Computed values

We ran r²SCAN+rVV10 on a Hf atom (bonded to 4 N, and to N of the surface) of intact adsorbed Hf(NMe2)4 on clean c-TaN(100) with a distorted structure (surface concentration Γ = 0.65 nm⁻²) (remark: the thin slab distorts; the surface is metastable, as it has a lower form) and found that its min. Hf-N bond distance is 2.06 Å, its maximum Hf–N bond length is 2.29 Å, its Hf(adsorbate)-N(surface) bond distance is 2.06 Å and its height z (z = 0 at the top heavy atom of the adsorbate-free surface) is 2.1 Å.